First-principles data

When the (11-20) facet of rhombohedral FeIr2Pd (space group No. 160) (8.1 Å thick film) is calculated with GGA-PBEsol, the density of states within about 0.2 eV of the Fermi level is 1.124 states/eV per atom, the spin polarisation near the Fermi level is 18.16 % and the largest spin moment on one atom is 2.866 μB.
When a slab model of the (11-20) surface of YNi2Ga (thickness ≈ 12 Å, indices referred to the ordered cell, Sn substituted for the outermost Ga) is calculated with GGA-PBEsol, the density of states within about 0.2 eV of the Fermi level is 0.696 states/eV per atom.
When the (101) facet of tetragonal ordered W1.5Mo0.5Cr (space group No. 123) (5.8 Å thick film) is calculated with r²SCAN+rVV10, the density of states within about 0.2 eV of the Fermi level is 0.823 states/eV per atom, the spin polarisation near the Fermi level is 11.17 % and the largest spin moment on one atom is 3.470 μB.
We ran GGA-PBEsol on the (100) facet of tetragonal Ba2O (space group No. 129) (12.6 Å thick film) and found that its density of states within about 0.2 eV of the Fermi level is 0.934 states/eV per atom.
When the (001) facet of tetragonal HfFeGe (space group No. 139) (19.7 Å thick film) is calculated with r²SCAN, the density of states within about 0.2 eV of the Fermi level is 0.554 states/eV per atom, the spin polarisation near the Fermi level is -23.35 % and the largest spin moment on one atom is 2.730 μB.
We ran r²SCAN on the (010) facet of orthorhombic VWAsP (space group No. 31) (5.7 Å thick film) and found that its density of states within about 0.2 eV of the Fermi level is 0.731 states/eV per atom.
When the (100) facet of orthorhombic Sr3Zn2Sn2 (space group No. 71) (11.4 Å thick film) is calculated with GGA-PBEsol, the density of states within about 0.2 eV of the Fermi level is 0.689 states/eV per atom.
We ran LDA on the (0001) facet of rhombohedral Au3SnBi3 (space group No. 148) (11.3 Å thick film) (remark: doubtful) and found that its density of states within about 0.2 eV of the Fermi level is 0.508 states/eV per atom.
When the (100) surface of HfPt2Si2 (space group I4/mmm) (5.9 Å film) is calculated with GGA-PBEsol, the density of states within about 0.2 eV of the Fermi level is 0.635 states/eV per atom.
When the (110) surface of CaZrIr2 (space group P4/mmm) (9.1 Å film) is calculated with r²SCAN+SOC (remark: doubtful), the density of states within about 0.2 eV of the Fermi level is 0.789 states/eV per atom.
We ran EV93 on the (110) surface of Sc4O (space group Cmce) (11.2 Å film) and found that its density of states within about 0.2 eV of the Fermi level is 1.503 states/eV per atom.
We ran HISS on HfCoSi3 (space group Cmmm) and found that its density of states within about 0.2 eV of the Fermi level is 0.191 states/eV per atom.